First-principles data

Formula	Case	Theory	Remark	Result
Si–C bond cleavage by aqueous OH⁻ in the low-k organosilicate cluster model SiF3-CH3	1 further explicit water, etchant at 1 mol/L, associative path	ωB97M-V/SMD//B3LYP-D4	this method missed its lab check; with so few waters the separated reactants lie too high, so the etchant seems too reactive	Gibbs energy of activation at 25 °C taken as the largest increase from the reactants or any preceding minimum 144.3 kJ mol⁻¹; log10 of the reaction rate per bond in 1/s from the Eyring equation at 25 °C with 1 M etchant -12.5; dilute-limit log k at 25 °C (k = second-order Eyring rate constant per bond in M⁻¹ s⁻¹) 0.5
breaking of the Si-O bond in a cluster model of SiO2, Si(OH)3-OSiH3, by H3PO4 with H3O⁺ participation in the aqueous phase	associative route in 1 M pre-associated etchant with 3 extra explicit solvent waters	PBE0-D3(BJ)/SMD//B3LYP-D4	this method missed its lab check; a lower path may exist	Gibbs energy of activation at 25 °C taken as the largest increase from the reactants or any preceding minimum 66.8 kJ mol⁻¹; log10 of the reaction rate per bond in 1/s from the Eyring equation at 25 °C with the preassociated etchant complex at 1 M 1.1
aqueous cleavage of the Si-C bond of Si(OH)3-C≡CH (a cluster model of a low-k film, as made or after a plasma) by F⁻	3 extra explicit H2O, [etchant] = 1 M, associative alternative to the lowest pathway found	ωB97M-V/SMD//B3LYP-D4	this method missed its lab check	Gibbs energy of activation at 25 °C taken as the largest increase from the reactants or any preceding minimum 52.7 kJ mol⁻¹
solution-phase oxidation by HO2⁻ of the Ge–Si linkage in Ge(SiH3)2F–SiH3 (a cluster mimicking SiGe, with water as solvent)	3 extra explicit H2O, [etchant] = 1 M, multistep oxidation, not the lowest path found	PBE0-D3(BJ)/SMD//B3LYP-D4	this method missed its lab check; rough, as a constrained structure stands in for a saddle; ωB97M-V's barriers for Ge and SiGe are far above those from measured etch rates	Gibbs energy of activation at 25 °C taken as the largest increase from the reactants or any preceding minimum 32.0 kJ mol⁻¹
splitting of the silicon model compound SiH2(SiH3)-SiH3 at the Si-Si bond by HF in water	no further explicit waters, etchant at 1 mol/L, direct path with no adduct	PBE0-D3(BJ)/SMD//B3LYP-D4	this method missed its lab check	Gibbs energy of activation at 25 °C taken as the largest increase from the reactants or any preceding minimum 188.5 kJ mol⁻¹; log10 of the reaction rate per bond in 1/s from the Eyring equation at 25 °C with 1 M etchant -20.2
the aqueous cleavage of the B-N bond of B(OH)2-NHB(NH2)2 (a cluster model of boron nitride) by water (helped by H3PO4)	3 further explicit waters, etchant at 1 mol/L, an alternative to the lowest path found, associative path	ωB97M-V/C-PCM//B3LYP-D4	this method missed its lab check	Gibbs energy of activation at 25 °C taken as the largest increase from the reactants or any preceding minimum 47.5 kJ mol⁻¹
aqueous cleavage of the Si-Si bond of Si(SiH3)(CH3)(OH)-SiH3 (a cluster model of silicon with carbon) by F⁻	microsolvated by 3 extra waters, 1 mol/L etchant, associative route	ωB97M-V/SMD//B3LYP-D4	this method missed its lab check	Gibbs energy of activation at 25 °C taken as the largest increase from the reactants or any preceding minimum 58.1 kJ mol⁻¹; log10 of the reaction rate per bond in 1/s from the Eyring equation at 25 °C with 1 M etchant 2.6; dilute-limit log k at 25 °C (k = second-order Eyring rate constant per bond in M⁻¹ s⁻¹) 2.6
the aqueous cleavage of the Si-O bond of Si(OH)F2-OSiH3 (a cluster model of SiO2) by HF2⁻	6 further explicit waters, etchant at 1 mol/L, associative path	PBE0-D3(BJ)/SMD//B3LYP-D4	this method missed its lab check	ΔG‡(25 °C, largest rise from reactants or any earlier minimum, incl. off-path) 37.0 kJ mol⁻¹; log10 of the reaction rate per bond in 1/s from the Eyring equation at 25 °C with 1 M etchant 6.3